Simulation summary

Formula & Space group & System & Method & Remark & Result \\
\hline
IrSi (iridium monosilicide) & Pnma & interstitial vanadium diffusion, axes b < a < c & DFT-r2SCAN & - & Bader charge on V in the most stable configuration 1.05 e; magnetic moment of V in the lowest-energy state 0.73 Bohr magnetons; relaxation volume in the lowest-energy state 18.0 Å3; minimum V-Si distance in the ground state 2.32 Å; minimum V-Ir distance in the ground state 2.42 Å \\
bare monoclinic-phase HfO2 (-111) substrate & - & F atom (in F3S; bonded to S) of reacted SF4 (split into F3S (on Hf and O) and F (on Hf)), coverage 0.76 per nm² & r2SCAN ΔSCF on r2SCAN+rVV10 geometries & not checked against measurements; other products may be lower & F 1s BE shift from the 4-atom average of F bonded to S in gas-phase SF4 -1.20 eV; F 1s CLS, initial-state component, relative to F bonded to S in SF4(g), 4-atom mean 0.59 eV; core-hole screening (final-state) term of the F 1s shift relative to F bonded to S in gaseous SF4, a 4-atom average -1.79 eV \\